First-principles data

r2SCAN meta-GGA run on CuCl2 (space group C2/c, #15) (remark: the magnetic order is undecided) finished: magnetic moment per atom = 0.00 μ_B/atom
r²SCAN+rVV10 run on FeN3O3Cl (space group P6_3mc, #186) finished: V/N = 15.8 Å³ per atom
r2SCAN meta-GGA run on KCr(CO3)2 (space group R-3, #148) finished: mass per unit volume = 2.93 g/cc, cohesive energy (E_coh) = 5.53 eV/atom
r2SCAN meta-GGA run on NaOH (space group P6_3/mcm, #193) finished: mass per unit volume = 2.31 g/cc, signed distance to the hull of all other phases (positive above) = 35 meV per atom, cohesive energy (E_coh) = 3.49 eV/atom; vs lab value: NaOH (Cmcm): density = 2.03 g/cm³, cohesive energy = 999.75 kJ/mol, or 3.4539 eV per atom (enthalpy of atomisation at 298 K)